Simulation summary

HSE06@PBE gives a nanosheet of ordered GeS0.5Se0.5 a calculated band-gap energy of 1.6 eV.

MACE-MPA-0 (machine-learned potential) gives SnGeSi2O8 (Immm, No. 71) a G_VRH of 138.5 GPa and an E_VRH of 346.8 GPa.

LDA predicts that GeReSe4 (P3m1, No. 156) (at 1.5 GPa) has a net magnetic moment μ of 0.1 μB per atom.

GFN1-xTB (tight binding) gives ordered GaP0.375As0.625 (R3m, No. 160) a cell volume per atom of 23 Å3/atom.

LDA predicts that WC (tungsten carbide) (R3m, No. 160) has a N(E) within ~0.2 eV of EF of 0.416 states/eV per atom and a Fermi-surface average of vF of 4.633 10⁵ m/s.

PBE predicts that MgSc2ZrO6 (P2_1/c, No. 14) (remark: doubtful: it includes the strain energy of another functional's geometry) has a heat of formation of -3.2 eV atom⁻¹.

PBE predicts that Ni2Ge (dinickel germanide) (Pnma, No. 62) (-2% biaxial strain parallel to (100)) has a cell volume per atom of 12 Å3/atom.

PBE gives NiCu2Al (P2/m, No. 10) (-1% biaxial strain parallel to (001)) a cell parameter a of 4.186 Å, a b lattice parameter of 2.702 Å, a c-axis length of 4.390 Å, a ρ of 7.363 g/cm³, a mean nearest-neighbour distance of 2.491 Å and a minimum first-shell distance around Ni of 2.491 Å.